r²SCAN+rVV10 predicts that K$_{2}$Na$_{3}$SiP$_{3}$ (Pnma) has a mean Bader basin volume (K) of 22.9 Å³, a mean Bader basin volume (Na) of 10.4 Å³, a mean Bader basin volume (Si) of 13.1 Å³ and a mean Bader basin volume (P) of 44.8 Å³.